Calculated properties

Formula  Space group  Case  Method  Calculated band gap [eV]
ordered Ta0.75Nb0.25Cr2  P-4m2  -  HSE06  0.00
S2Sc2Te  Immm  +3% biaxial strain in the (100) plane  r2SCAN  0.97